Computed values

At the PET-OMAD-S (machine-learned potential) level, the (11-20) face of K4PdAs2 (#166) (8.3 Å thick) shows a surface energy of 0.27 J/m2.
At the r²SCAN level, the (0001) face of CoTiO3 (cobalt metatitanate) (#148) (13.8 Å thick) (remark: doubtful: it includes the strain energy of another functional's geometry) shows a surface energy of 1.24 J/m2.